Q: What does HSE06 give for the neutral Mn vacancy (VMn) in ZrMnZn4 [F-43m] (24-atom host supercell, chemical potentials taken from the elemental phases) (remark: doubtful: it includes the strain energy of another functional's geometry)?
A: The defect formation energy is 1.28 eV.

Q: What does HSE06 give for chalcopyrite ZnGeSb2 [I-42d]?
A: The formation energy from the elements is -0.07 eV per atom.

Q: What does SevenNet-l3i5 (machine-learned potential) give for HfZrVN3 [Imm2]?
A: The V/N is 11.0 A^3/atom.

Q: What does SevenNet-0 (machine-learned potential) give for an Au-for-Ag substitution (AuAg) in chalcopyrite AgInTe2 (site fraction 1/8)?
A: The substitutional energy is 0.10 eV.

Task: estimate the r2SCAN result for a neutral Mo vacancy (site 2 of 5) in TaNbMo5P7 [P3m1] (42-atom cell).
Answer: electronic DOS in a window of about ±0.4 eV centered on the Fermi energy 0.398 states/eV per atom

Task: estimate the HSE06 result for the Mg6Ir2Ag(0001) surface [P-3m1] (8.5 Å thick) (remark: doubtful: it includes the strain energy of another functional's geometry).
Answer: surface energy γ 1.07 J m⁻²

Q: What does SevenNet-l3i5 (machine-learned potential) give for a Cu-for-Ag substitution (CuAg) in BeAg2SnTe4 [I-42m] (site fraction 1/8)?
A: The substitutional energy is 0.06 eV.

Q: What does PET-MAD-S 1.6 (machine-learned potential) give for the Hf5Rh4Cu(1 1 0) surface [P4/mmm] (9.2 Å thick)?
A: The surface energy γ is 1.73 J m⁻².

Task: estimate the r2SCAN result for NbPt8 [I4/mmm].
Answer: formation energy from the elements -0.42 eV per atom

Task: estimate the r²SCAN+D3(BJ) result for a Ge-for-As substitution (GeAs) (site 3 of 4) in ordered In0.25Ga0.75As [Pm] (site fraction 1/16).
Answer: substitutional energy 1.39 eV

Q: What does BEEF-vdW give for a Hf-for-Sc substitution (HfSc) in Sc2ZnAl3 [R-3m] (site fraction 1/8)?
A: The electronic DOS in a window of about ±0.4 eV centered on the Fermi energy is 0.675 states/eV per atom.

Q: What does PBEsol give for Pb2GeO4 [Fddd]?
A: The hole conductivity effective mass (directional harmonic mean) is 0.973 m₀ and the frequency of the highest optical mode at Γ in the computed cell is 710.2 cm-1.

Q: What does PBEsol give for HfZrAs2S2 [Imm2]?
A: The computed band gap is 0.00 eV.

Task: estimate the r²SCAN+rVV10 result for a neutral Cr-on-Mg antisite (CrMg) (next to 1 Cr, 1 Ga and 10 Mg) in Mg14CrGa [P-6m2] (32-atom supercell).
Answer: electronic DOS in a window of about ±0.4 eV centered on the Fermi energy 0.359 states/eV per atom, spin polarization near the Fermi level -6.24 %, net spin magnetization integrated over the cell 12.59 μ_B and maximum site-projected spin moment 4.217 μ_B

Task: estimate the r2SCAN result for Ni2AuCuPb4 [P2/m].
Answer: cell parameter a 5.260 Å, lattice parameter b 4.264 Å, lattice constant c 7.386 Å, density 12.10 g cm⁻³, average nearest-neighbor distance ⟨dNN⟩ 2.659 Å and average distance from Cu to its 8 nearest neighbors 2.757 Å

Task: estimate the PBEsol result for a neutral Rh-on-Nb antisite (RhNb) in NbRh2Zn [I4/mmm] (32-atom supercell).
Answer: electronic DOS in a window of about ±0.4 eV centered on the Fermi energy 0.454 states/eV per atom

Q: What does PBEsol give for Ag substituting for Au (next to 9 Au and 3 Cu) in Au3Cu2 [R-3m] (1 in 21)?
A: The electronic DOS in a window of about ±0.4 eV centered on the Fermi energy is 0.309 states/eV per atom.

Q: What does r2SCAN give for the Mg2YAg(1 1 0) surface [F-43m] (5.0 Å thick)?
A: The electronic DOS in a window of about ±0.2 eV centered on the Fermi energy is 0.718 states/eV per atom.

Q: What does PBEsol give for a Cd-for-Au substitution (CdAu) (14-fold site) in Au8Cu4Bi [C2/m] (site fraction 1/16)?
A: The electronic DOS in a window of about ±0.4 eV centered on the Fermi energy is 0.362 states/eV per atom.

Q: What does r2SCAN give for the neutral S vacancy (VS) in In3AsS2 [Immm] (30-atom supercell)?
A: The electronic DOS in a window of about ±0.4 eV centered on the Fermi energy is 0.257 states/eV per atom.

Task: estimate the LDA result for a Ga-for-Sn substitution (GaSn) (next to 6 Nb and 6 Sn) in TiNbCSn [P-6m2] (site fraction 1/8).
Answer: electronic DOS in a window of about ±0.4 eV centered on the Fermi energy 0.502 states/eV per atom

Q: What does r2SCAN give for the BaEr2NiO5(1 0 0) surface [Immm] (3.7 Å thick)?
A: The surface energy γ is 1.14 J m⁻².

Q: What does LDA give for the ordered GaP0.6As0.4(1 0 0) surface [Imm2] (7.8 Å thick) (remark: doubtful: it includes the strain energy of another functional's geometry)?
A: The surface energy γ is 0.94 J m⁻².

Q: What does r2SCAN give for a neutral Co vacancy in CoCuAl2 [Fm-3m] (32-atom cell, from the pure elements)?
A: The defect formation energy is 0.55 eV.